Compound  Symmetry  Case  Functional  Remark  Result
ordered Hf₀.₅Zr₂.₅N₂  C2/m  O interstitial defect (Oᵢ)  DFT-r2SCAN  -  binding energy of one added O atom 5.40 eV; volume that one added O atom takes up -2.4 Å³; change of the cell's net moment with one O atom added 0.00 μB
Pd₅Si  C2/m  O interstitial defect (Oᵢ)  DFT-r2SCAN  with the framework broken  binding energy of one added O atom 0.42 eV
Al₃FeSi₂  Pbcn  O interstitial defect (Oᵢ)  DFT-r2SCAN  -  binding energy of one added O atom 3.41 eV; volume that one added O atom takes up 6.4 Å³; change of the cell's net moment with one O atom added 0.00 μB
Hf₂ScN₃  P3̄m1  O interstitial defect (Oᵢ)  revTPSS  -  binding energy of one added O atom 0.27 eV; volume that one added O atom takes up 12.2 Å³; change of the cell's net moment with one O atom added 0.00 μB
Pt₂Ir  P3̄m1  O interstitial defect (Oᵢ)  DFT-r2SCAN  -  binding energy of one added O atom -0.66 eV; volume that one added O atom takes up 11.9 Å³; change of the cell's net moment with one O atom added 0.00 μB
CoBa₂O₄  P2₁/c  O self-interstitial (Oᵢ)  r2SCAN+U  -  binding energy of one added O atom -0.57 eV; volume that one added O atom takes up 15.0 Å³; change of the cell's net moment with one O atom added 0.00 μB; size of the change of volume on adding one O atom 14.98 Å³
Th₅Pr₃As₈  R3̄m  O interstitial defect (Oᵢ)  DFT-r2SCAN  sensitive to the k-mesh  binding energy of one added O atom 4.06 eV
Y2HfN3  Immm  interstitial O  DFT-r2SCAN  -  binding energy of one added O atom 2.01 eV; volume that one added O atom takes up 14.5 Å³; change of the cell's net moment with one O atom added 0.00 μB
Lu2W3O12  Pbcn  interstitial O  DFT-r2SCAN  -  binding energy of one added O atom -1.16 eV; volume that one added O atom takes up 1.1 Å³; change of the cell's net moment with one O atom added 0.00 μB
Al₂Ta₃N  P4₁32  O interstitial defect (Oᵢ)  DFT-r2SCAN  -  binding energy of one added O atom 2.10 eV; volume that one added O atom takes up 7.8 Å³; change of the cell's net moment with one O atom added 0.00 μB
Sc₁₁Ge₁₀  I4/mmm  O interstitial defect (Oᵢ)  DFT-PBEsol  -  binding energy of one added O atom 3.85 eV; volume that one added O atom takes up 0.1 Å³; change of the cell's net moment with one O atom added 0.00 μB
ordered CdTe₀.₈Se₀.₂  P3m1  O interstitial defect (Oᵢ)  DFT-r2SCAN  -  binding energy of one added O atom 0.30 eV; volume that one added O atom takes up 8.3 Å³; change of the cell's net moment with one O atom added 0.00 μB
V₈C₇  P4₃32  O interstitial defect (Oᵢ)  DFT-r2SCAN  -  binding energy of one added O atom 2.51 eV; volume that one added O atom takes up 1.4 Å³; change of the cell's net moment with one O atom added 0.00 μB
ThSi2-type yttrium disilicide  I4₁/amd  O interstitial defect (Oᵢ)  DFT-r2SCAN  -  binding energy of one added O atom 3.33 eV; volume that one added O atom takes up 8.4 Å³; change of the cell's net moment with one O atom added 0.00 μB
TaCoSr₄O₈  Cmmm  O self-interstitial (Oᵢ)  r2SCAN+U  -  binding energy of one added O atom -0.30 eV; volume that one added O atom takes up 10.0 Å³; change of the cell's net moment with one O atom added 0.00 μB; size of the change of volume on adding one O atom 10.02 Å³
ScTi2Ir2  I4/mmm  interstitial O  DFT-r2SCAN  -  binding energy of one added O atom 3.56 eV; volume that one added O atom takes up 4.0 Å³; change of the cell's net moment with one O atom added 0.00 μB
HgSn3SbP  P21/m  interstitial O  r2SCAN+rVV10  -  binding energy of one added O atom 2.20 eV; volume that one added O atom takes up 14.8 Å³; change of the cell's net moment with one O atom added 0.00 μB
W₂CoYO₈  P1  O self-interstitial (Oᵢ)  r2SCAN+U  -  binding energy of one added O atom 1.71 eV; volume that one added O atom takes up 17.5 Å³
Ti3SiN2  P63/mmc  interstitial O  DFT-r2SCAN  -  binding energy of one added O atom 2.61 eV; volume that one added O atom takes up 4.5 Å³; change of the cell's net moment with one O atom added 0.00 μB
MoPt3Si4  Pnma  interstitial O  DFT-r2SCAN  -  binding energy of one added O atom 0.78 eV; volume that one added O atom takes up 11.0 Å³; change of the cell's net moment with one O atom added 0.00 μB
WC-type tantalum mononitride  -  O interstitial defect (Oᵢ)  DFT-r2SCAN  -  binding energy of one added O atom 0.00 eV; volume that one added O atom takes up 10.3 Å³; change of the cell's net moment with one O atom added 0.00 μB
Zn₃Mo₃N  Fd3̄m  O interstitial defect (Oᵢ)  DFT-r2SCAN  -  binding energy of one added O atom 0.54 eV; volume that one added O atom takes up 9.4 Å³; change of the cell's net moment with one O atom added 0.00 μB
Y₄C₇  P2₁/c  O interstitial defect (Oᵢ)  DFT-r2SCAN  -  binding energy of one added O atom 2.86 eV; volume that one added O atom takes up 7.8 Å³; change of the cell's net moment with one O atom added 0.00 μB
Hf₃Ge  P4₂/n  O interstitial defect (Oᵢ)  DFT-r2SCAN  -  binding energy of one added O atom 4.87 eV; volume that one added O atom takes up 4.8 Å³; change of the cell's net moment with one O atom added 0.00 μB